DFT results

We ran DFT (PBE) on a neutral potassium vacancy defect (v_{K}) in KBe2BO3F2 in R32 (36-site supercell, all Δμ = 0 relative to the elemental phases) and found that its ΔE_f is 6.21 eV.
We ran DFT (PBE) on the (0001) Ir2Ni surface in P-3m1 (film 12.8 angstroms in thickness) and found that its N(E) within ~0.2 eV of E_F is 1.457 states/eV per atom, its spin polarization around the Fermi energy is -12.13 % and its maximum spin magnetic moment on a single atom is 0.469 μ_B.